First-principles data

When CuTiF6 (P-1) is calculated with DFT (r2SCAN), the C24 is -10.7 GPa, the C25 is 4.8 GPa, the C26 is -3.9 GPa, the C34 is 14.7 GPa, the C35 is -5.0 GPa and the C36 is -4.0 GPa.
We ran r²SCAN+rVV10 on GaC4N2H4I3 (P-1) and found that its electron occupation of the 4s subshell per gallium atom is 1.0, its DOS-weighted average of E − E_VBM over occupied Ga 4s states is -6.95 eV, its electron occupation of the 4p subshell per gallium atom is 1.6, its DOS-weighted average of E − E_VBM over occupied Ga 4p states is -4.75 eV, its electron occupation of the 2p subshell per carbon atom is 2.5 and its DOS-weighted average of E − E_VBM over occupied C 2p states is -5.45 eV.